Calculated properties

LaNi2Ga [Pmma], (001) surface plane, spin-unpolarized | r2SCAN meta-GGA | surface formation energy 0.70 J m-2
Y3Cd2Ga4Si2 [P-3m1] | r2SCAN meta-GGA | cell volume per atom 21.5 A^3/atom
CaCu3O4 [Pm-3n] | r2SCAN+U | shear modulus 70 GPa | Young's modulus E 184 GPa
Ga4As2O9 [Pmna], substitutional N on the O site | r2SCAN, against HSE06's band edges | donor level below the CBM 2.94 eV | acceptor level above the VBM 2.85 eV | depth of the deepest nitrogen defect level 1.34 eV
Hg4Zr9N6 [R-3m], (0001) surface | r2SCAN meta-GGA | surface formation energy 0.82 J m-2
Hf3Ti2Ta7Au3 [Cmmm], (010) surface plane | DFT (PBEsol) | surface formation energy 1.60 J m-2
gallium(III) arsenate (GaAsO4) [P2_1/c] | r2SCAN+rVV10 | K_0 106 GPa
Rb2CuMgAlTe4 [C222] | r2SCAN+rVV10 | K_0 26 GPa
Rb2Y4Ti4O15 [P4_2/mcm] | a learned potential, on a structure that the potential relaxed and DFT didn't | volume of the MLFF-optimized structure without DFT optimization 14.77 A^3/atom | energy of formation ΔE_f from a machine-learned interatomic potential at the geometry optimized with that potential rather than DFT -3.406 eV/atom | ML-potential decomposition energy (negative if stable, structure relaxed by the potential and not by DFT) 59 meV/atom
CsAlTa8SiTe8 [P4] | r2SCAN+rVV10 | magnetic moment 0.00 μB/atom
NaLa2Y11N13 [P4/mmm] | r2SCAN meta-GGA | density ρ 5.52 g cm⁻³ | energy relative to competing phases 39 meV/atom | cohesive energy E_c 6.10 eV/atom | Fermi-level density of states 0.05 per eV per atom
Pd3As2 [Ibam] | r2SCAN meta-GGA | density ρ 9.33 g cm⁻³ | energy relative to competing phases 17 meV/atom | cohesive energy E_c 3.96 eV/atom | Fermi-level density of states 0.38 per eV per atom